Calculated properties

formula  symmetry  theory  result
NbFeO4  I41md, #109  r²SCAN+U  density 5.28 g/cc; E_compound − E_competing phases 32 meV atom⁻¹
Co3Ca  Cmcm, #63  r2SCAN meta-GGA  density 5.50 g/cc; E_compound − E_competing phases 253 meV atom⁻¹; cohesive energy 3.81 eV per atom; electronic DOS g(EF) 0.83 per eV per atom
ThBe4N4  I41/amd, #141  r2SCAN meta-GGA  density 6.22 g/cc; E_compound − E_competing phases 50 meV atom⁻¹; cohesive energy 5.79 eV per atom
MgK2SiS4  I-42m, #121  r²SCAN+rVV10  density 2.35 g/cc; E_compound − E_competing phases 26 meV atom⁻¹; cohesive energy 3.98 eV per atom
Ti8Ga2C4Bi3  R3m, #160  r2SCAN meta-GGA  density 6.65 g/cc; E_compound − E_competing phases 21 meV atom⁻¹; cohesive energy 5.42 eV per atom; electronic DOS g(EF) 0.30 per eV per atom
LuHfTiRu3  P3m1  r2SCAN meta-GGA  density 11.86 g/cc; E_compound − E_competing phases 53 meV atom⁻¹; cohesive energy 6.40 eV per atom; electronic DOS g(EF) 0.26 per eV per atom
ZnCuSi3N5  P21, #4  r2SCAN meta-GGA  density 4.71 g/cc; E_compound − E_competing phases 110 meV atom⁻¹; cohesive energy 5.21 eV per atom
Pd3AuBi2Sb6  R-3  r2SCAN meta-GGA  density 9.48 g/cc; E_compound − E_competing phases 25 meV atom⁻¹; cohesive energy 3.20 eV per atom; electronic DOS g(EF) 0.33 per eV per atom
RbNdS2  R-3m  r2SCAN meta-GGA  density 4.13 g/cc
ordered RaHf0.5Ti0.5O3  Fm-3m, #225  r2SCAN meta-GGA  density 9.13 g/cc; E_compound − E_competing phases 13 meV atom⁻¹; cohesive energy 6.52 eV per atom
alpha-V2Zn2O7  C2/c, #15  r²SCAN+rVV10  density 4.05 g/cc; E_compound − E_competing phases 1 meV atom⁻¹; cohesive energy 5.28 eV per atom
Hf2Se3  P63/mmc, #194  r²SCAN+rVV10  density 8.41 g/cc; E_compound − E_competing phases 104 meV atom⁻¹; cohesive energy 5.67 eV per atom; electronic DOS g(EF) 0.19 per eV per atom